First-principles data

Task: estimate the HISS result for an O vacancy with added 2 F near the interface of SiO2 on the polar faces of 4H-SiC (d = 2.6 Å into a-SiO2 from interface 1, 4H-SiC(0001) Si face / a-SiO2) (remark: one site in one model; not checked against measurements).
Answer: passivation reaction energy referenced to F2 molecules, with the Fermi level at midgap of 4H-SiC (negative = exothermic) -9.10 eV and passivation reaction energy (negative if exothermic) from 2 HF, releasing H2 (Fermi level at mid-gap of 4H-SiC) -3.02 eV

Task: estimate the r2SCAN meta-GGA result for Sn on In's site with added F near the interface of amorphous HfO2 on amorphous In2O3 (0.3 Å into the amorphous In2O3 from interface 1) (remark: one site in one model; its depth differs with its charge; not checked against measurements).
Answer: E_reaction (passivation, F2 reservoir) at E_F = E_midgap of amorphous In2O3, negative for exothermic -1.99 eV and energy change on passivation from HF, evolving 1/2 H2, with the Fermi level at midgap of amorphous In2O3 (exothermic < 0) 0.83 eV

Q: What does HSE06 hybrid DFT give for V_O + 2 F near the m-HfO2(001)/a-SiO2 interface (interface 1, 1.5 Å deep in the monoclinic HfO2) (remark: one site in one model; a lower state of another sort isn't counted; not checked against measurements)?
A: The passivation reaction energy (negative if exothermic) exchanging atoms with F2 molecules (Fermi level at mid-gap of monoclinic HfO2) is -9.00 eV and the passivation reaction energy (negative if exothermic) from 2 HF, releasing H2 (Fermi level at mid-gap of monoclinic HfO2) is -3.19 eV.